| crystal | space group | system | theory | remark | result |
|---|---|---|---|---|---|
| zircon-type HfSiO$_{4}$ | - | silicon on the hafnium site complexed with the hafnium vacancy, charge -4, C2 symmetry, local vibrational mode: the highest of 3 found about its light atoms, in a phonon gap | RPBE at r2SCAN's lattice | its lab check passed, but had no case like this | vibrational frequency in the harmonic approximation 778 cm-1 |
| (2×1) Si(100) with F on every dimer atom, one each | - | etch step F(g) → F (on the site's own Si), with the surface's Ge-Si (the named bond) parted (the first reaction of F• near the Si-Ge back bond of (*Ge)2(*SiF)SiF; Ge in place of two of the site's Si neighbours), 1.18 nm² cell | r2SCAN+rVV10 | this method missed its lab check on barriers; a barrierless path may exist; a lower path may exist; another bond may react more easily; semilocal DFT tends to lower or remove radicals' barriers; the etchant has already bound at the start; the path was followed in a higher electronic state; the saddle may be that of another motion | E$_{a}$ from the initial state of the path 0.17 eV; E$_{TS}$ − E$_{separated}$ reactants -2.52 eV |
| amorphous phase of In-Ga-Zn-O with 2:1:3 cation stoichiometry | - | In atom (bonded to 5 O; 2.76 Å from the defect) at interstitial H (charge +1; as a hydroxyl; nearest metals In at 2.7 Å, In at 2.8 Å, Zn at 2.8 Å, Zn at 2.8 Å and Ga at 3.1 Å) | LAK on r2SCAN geometries | such values missed their lab check, which had only other elements; a learned potential made the glass; includes a lasting rearrangement of the glass | C_Q(¹¹⁵In) -161 MHz |
| polar Pca2₁ phase of Hf$_{0.5}$Zr$_{0.5}$O$_{2}$ with 6.25 cat.% Al and 6.25 cat.% Ta | - | (001) film at 0% biaxial strain, one quasi-random Hf14Zr14Al2Ta2O64 cell, uniform polarization reversal through the tetragonal structure | HSE06 on r2SCAN+rVV10 geometries | the tetragonal structure is distorted | computed energy gap (at the transition state) 5.49 eV |
| single F atom adsorbed on clean TaC(100) | - | - | rev-vdW-DF2 | the same calculation in r2SCAN+rVV10 missed its lab check on barriers | hopping barrier along the easiest diffusion direction 1.112 eV |
| a 2-atom Co cluster on bare α-MoO3(010) | - | lowest heaped or upright form | r2SCAN+rVV10 | may include a change of the surface itself; an atom lies within the surface | shortest intracluster Co–Co distance 2.89 Å; nearest-neighbour distance to surface O 1.83 Å; Bader charge transfer from the cluster to the support (positive when the cluster loses electrons) 2.11 e; net Hirshfeld spin moment of the cluster 2.9 μ_B; adhesion energy relative to the free cluster frozen in its supported geometry (positive = bound) 6.69 eV |
| aqueous cleavage of the Si-Ge bond of Si(OH)2-Ge on an edge of a ten-atom cage cut from silicon and capped with H, as on a (100) face, with Si elsewhere (a cluster model of SiGe) by OH⁻ | - | 3 further explicit waters, etchant at 1 mol/L, associative path | ωB97M-V/SMD//B3LYP-D4 | this method missed its lab check; ωB97M-V's barriers for Ge and SiGe are far above those from measured etch rates | gas-phase ΔE$_{el}$ part of the activation Gibbs energy at 25 °C 24.2 kJ/mol; implicit solvation contribution to the free energy barrier at 25 °C 28.5 kJ/mol; vibrational zero-point term in the activation Gibbs energy at T = 25 °C 0.2 kJ/mol; thermal enthalpy term in the activation free energy at 25 °C -5.2 kJ/mol; contribution of the entropy of activation to ΔG‡ at 25 °C (−TΔS‡) 12.7 kJ/mol |
| bare amorphous Al2O3 | - | etch step *OH + *OH → *O + H2O(g) (H2O forming from OH and a neighbouring OH; once the site has reacted with 2 HCl), at a site with one O that starts bonded to H at 0.97, Al at 1.85, Al at 1.88 and Al at 2.40 Å, whose 0.97 Å bond breaks, 1.11 nm² cell | RPBE//r2SCAN+rVV10 | not checked against measurements; one patch of a glass that a learned potential made; the initial surface may have a lower form | reaction energy ΔE with the products at infinite separation 2.03 eV; ΔE to the adsorbed products, before desorption 1.17 eV |
| aq. ClO⁻ oxidation of SiH$_{3}$-GeH$_{3}$ (Si-Ge bond, cluster model for SiGe) | - | 3 further explicit waters, etchant at 1 mol/L, one-step oxidation | LC-ωPBE-D3(BJ)/SMD//B3LYP-D4 | this method missed its lab check; the change with temperature is unreliable; only the oxidant's O transfer was searched, and its Cl transfer may be much faster; ωB97M-V's barriers for Ge and SiGe are far above those from measured etch rates | lg(k/s⁻¹) per bond from Eyring theory at 80 °C and c(etchant) = 1 mol/L -1.1 |
| W(110) with one threefold-site O atom per two top-layer W atoms (2×1 periodicity) | - | O atom (in CH2O; bonded to H and C; donating an H bond to O) of reacted HCOOH (split into CH2O (on W) and O (on W)), coverage 0.88 per nm² | PBEsol ΔSCF on r2SCAN+rVV10 geometries | its lab check passed, but had no case like this; other products may be lower | O 1s binding energy (referenced to the Fermi level, calibrated to one measured line) 532.20 eV |
| F at an interstitial site in a-In$_{2}$O$_{3}$ | - | at a site where it rests at charge -1 as a fluoride ion, with F bonded to In at 2.30 Å, In at 2.33 Å, In at 2.35 Å, Fermi level at the conduction band minimum, against ½F2 | r2SCAN | a learned potential made the glass; not checked against measurements; one site in one model | formation energy in charge state -1 -2.81 eV |
| wurtzite AlN | - | yttrium-on-aluminum substitution complexed with the nitrogen vacancy, charge -2, spin 1/2, about Cs symmetry, nucleus: Al with 3 N at 1.93 to 1.99 Å, 2.84 Å from the atom with the most spin, mean of 2 alike | r2SCAN on HSE06 geometries | - | ²⁷Al C$_{Q}$ -7.01 MHz; spin-up minus spin-down electron count in the atom's Voronoi cell 0.171 electrons |
| MgO | Fm-3m | Cd on Mg's site, net spin 1 μB at charge +1 and 0 μB at charge 0 | HISS | such values missed their lab check | full width at half maximum of the emission band at 0 K for electron capture at charge +1 0.68 eV |
| gas-phase ion-pair formation e⁻ + Ta(NtBu)Br → TaBr⁻ + NtBu⁺ (rearranged) + e⁻ | - | - | CCSD(T)//ωB97X-D3(BJ) | not checked against measurements; a ground state's spin is unsure | reaction threshold energy from thermochemistry at 0 K 10.96 eV |
| a 3-atom Mn cluster on Ru(0001), with a quarter layer of O in hcp hollows (2×2) | - | lowest flat-lying form | r2SCAN+rVV10 | the slab's magnetism may be an artefact | shortest intracluster Mn–Mn distance 2.63 Å; nearest-neighbour distance to surface O 1.95 Å; Bader charge transfer from the cluster to the support (positive when the cluster loses electrons) 1.92 e; net Hirshfeld spin moment of the cluster 4.0 μ_B; adhesion energy relative to the free cluster frozen in its supported geometry (positive = bound) 8.47 eV |
| amorphous gallium zinc oxide with an atomic Ga:Zn ratio of 1:5 | - | Zn atom (with a share of the trapped electrons; neighbours O at 1.92, 1.97 and 2.11 Å; nearest metal Zn at 2.38 Å; 1.75 Å from the defect) at an O vacancy (charge 0; the missing O was bonded to 4 Zn; nearest metals Zn at 1.6 Å, Zn at 1.7 Å, Zn at 1.9 Å, Zn at 2.4 Å and Zn at 3.1 Å) | r2SCAN | a learned potential made the glass | s-electron gain inside the atomic sphere vs. the same atom with no defect 0.08 |
| short-circuited Al(110)/ZrO$_{2}$(001)/Al(110) capacitor with a polar Pca2_1 film | - | 8 cation planes thick, fcc Al strained to fit the film, abrupt single-domain model, polarization counted from cubic fluorite, polarized from bottom to top, with one O moved from the film's outermost layer into the electrode at the bottom interface, one per 80 Å², neutral cell | r2SCAN+rVV10 | not checked against measurements; the electrode is strained by up to 6.5%; an electrode reconstructed | Bader electron transfer from the defect to the bottom electrode atoms -0.95; electron donation from the defect to the top electrode (TE) atoms by Bader partitioning 0.07; Bader partial charge of the migrated O -1.82 e; moved O depth into the electrode from its first metal plane 0.88 Å |
| amorphous indium gallium oxide with an atomic In:Ga ratio of 1:2 | - | Ga atom (bonded to 5 O; 3.93 Å from the defect) at interstitial H (charge -1; as a hydroxyl; nearest metals Ga at 2.4 Å, Ga at 2.5 Å, Ga at 2.8 Å, In at 2.9 Å and In at 3.2 Å) | r2SCAN | such values missed their lab check; a learned potential made the glass; metals trap two of the electrons, and in HSE06 such forms are almost never as stable as charge +1; includes a lasting rearrangement of the glass | ⁷¹Ga quadrupole coupling C_Q (eQV_zz/h) 9.8 MHz; η$_{Q}$ 0.76 |
| monoclinic ZrO$_{2}$ | - | carbon-on-oxygen substitution, on the O site with 3 Zr neighbours at a mean 2.09 Å, net spin 2 μB at charge +2 and 1 μB at charge +1, in a metastable form at charge +2 | r2SCAN | one charge is never the lowest (negative U); the host also self-traps holes; such values missed their lab check | 0 K emission peak width (FWHM) for capture of a VBM hole by the +1 charge state 0.51 eV |
| amorphous indium gallium oxide with an atomic In:Ga ratio of 1:5 | - | Ga atom (with a share of the trapped electrons; neighbours O at 1.91, 1.92, 1.99 and 2.01 Å; nearest metal Ga at 2.80 Å; 1.83 Å from the defect) at an O vacancy holding one H (charge -1; as H on metal; the missing O was bonded to 4 Ga; nearest metals Ga at 1.4 Å, Ga at 1.8 Å, Ga at 2.3 Å, Ga at 2.5 Å and Ga at 3.3 Å) | r2SCAN | such values missed their lab check; a learned potential made the glass; it may ionize in a larger cell; metals trap two of the electrons, and in HSE06 such forms are almost never as stable as charge +1 | ⁷¹Ga quadrupole coupling C_Q (eQV_zz/h) 17.5 MHz; η$_{Q}$ 0.48 |
| diffusion of Be along the coincidence interface between Rh(111) and Ti-terminated TiN(111) | - | matched at 16:13 surface cells, rotated by 13.9°, TiN strained by -0.4% and -0.4% | RPBE | the same calculation in r2SCAN missed its lab check; an idealized interface | E$_{m}$ of the Be interstitial/interstitialcy along [$\bar{1}$01] 1.48 eV; E$_{m}$ of the Be interstitial/interstitialcy along [1$\bar{2}$1] 1.48 eV |
| monoclinic HfO$_{2}$ | P2$_{1}$/c | carbon-on-oxygen substitution complexed with a tin-on-hafnium substitution, charge +2, on the O site with 3 Hf at 2.04 to 2.14 Å, atom: Sn with 2 O at 2.02 to 2.13 Å and 1 C at 2.09 Å, part of the defect | r2SCAN | - | net Bader charge on Sn in the ground state 1.21 e |
| theta-TaN | P-6m2 | Ni on Ta's site | RPBE | not checked against measurements | trace of the relaxation volume tensor -2.1 Å^3; formation energy sensitivity to equibiaxial tensile strain in the (001) plane, ∂E$_{form}$/∂ε -2 meV/%; strain derivative of the defect formation energy under uniaxial tension along [100] -1 meV/% |
| gas-phase reaction Ti(iPr)(OMe)3 → Ti(OMe)3 + iPr | - | - | a collision-limit estimate on PBE0-D3(BJ) | not checked against measurements | log10(k∞,max/s⁻¹) at 200 °C -1.5; log10(k∞,max/s⁻¹) at 300 °C 2.3; log10(k∞,max/s⁻¹) at 400 °C 5.0 |
| SiF3 adsorbed on Co/Si-terminated CoSi2(110) | - | - | rev-vdW-DF2 | - | net Bader charge of the adsorbate -0.13 e; ΔΦ$_{ads}$ at an area of 1.21 nm² per adsorbate 0.68 eV; ω$_{max}$ of the adsorbate (harmonic) 854 cm-1 |
| MoCl$_{4}$(ads) → MoCl$_{3}$(ads) + Cl(ads) on Si-terminated Mo$_{3}$Si(110), CH$_{3}$-precovered at 7.4 nm⁻² | - | 1.35 nm² cell | RPBE//rev-vdW-DF2 | the layer has a lower arrangement that the search missed; the layer rearranges into a higher form than its reference, and a lower one may exist; the reactant is unbound in this method, so this means little | intrinsic activation energy of the surface step, from the adsorbed reactant 3.83 eV |
| elementary step Si$_{2}$H$_{6}$(ads) + Cl(ads) → SiH$_{3}$SiH$_{2}$(ads) + HCl(ads) on NiSi(010) (Ni/Si termination, axes b < a < c) | - | - | harmonic transition-state theory on optB88-vdW//rev-vdW-DF2 | the same calculation in rev-vdW-DF2 missed its lab check on barriers; the barrier may be far too high, as the path may not begin at the reactant's lowest pose | log10(k$_{rev}$/s⁻¹) at 300 °C, per site at unit coverages 9.9 |
| single Re atom on freestanding h-BN monolayer with a 21.8° tilt grain boundary of pentagon-heptagon (5-7) pairs containing N-N bonds | - | - | HSE06+rVV10 on r2SCAN+rVV10 geometries | the same calculation in r2SCAN+rVV10 missed its lab check; the saddle is unconfirmed | transition-state energy relative to the isolated atom, for passage through the sheet 1.27 eV; energy at the through-sheet saddle point with respect to an adatom on the defect-free sheet 1.48 eV |
| CH3CH2SH(ads) on the clean (110) face of IrO$_{2}$ | - | coverage 0.83 per nm², intact | r2SCAN+rVV10 | the thin slab distorts; at best metastable, as a reacted form is lower in r2SCAN+rVV10 | distortion energy of the surface on adsorption 0.27 eV; adsorbate contribution to the deformation energy 0.33 eV; adsorbate-surface interaction energy E$_{int}$ at the adsorbed geometry -3.67 eV; ΔE$_{c}$,nl on adsorption (nonlocal dispersion term) -0.48 eV |
| aqueous oxidation of the Ge-Ge bond of Ge(OGeH3)3-GeH3 (a cluster model of germanium under its native oxide) by H2O2 | - | 3 further explicit waters, etchant at 1 mol/L, multistep oxidation | PBE0-D3(BJ)/SMD//B3LYP-D4 | this method missed its lab check; in ωB97M-V/SMD it lies below a neighboring minimum, so is no barrier from that side | Gibbs energy change at 25 °C on going from the separated reactants to transition state 1 (Ge-O formation accompanied by 2 H transfers) 74.9 kJ/mol |
| cubic AlSb | F$\bar{4}$3m | Sb-on-Al substitution in the Sb core of the 30° partial dislocation (Shockley type), Burgers vector 1/6⟨112⟩, line along ⟨110⟩, glide plane (111), core structure: glide set, with its core atoms paired along the line, one defect per 17.5 Å of line | HSE06 on r2SCAN geometries | the same calculation in r2SCAN missed its lab check in Si; includes the potential of a charged line, which depends on the cell | dislocation binding energy for a Fermi level 0.14 eV above the valence band maximum, positive if attractive -0.09 eV; dislocation binding energy for a Fermi level 1.01 eV above the valence band maximum, positive if attractive 1.09 eV |
| Mg-substituted GaP (F-43m, Ga-site dopant fraction 6.25%, dopant concentration 1.5×10²¹ cm⁻³) | - | periodic array of neutral dopants, at the undoped r2SCAN lattice, no spin-orbit coupling | r2SCAN | the same calculation in HSE06 missed its lab check | computed change in the gap between the host-like VBM and CBM on doping 0.012 eV |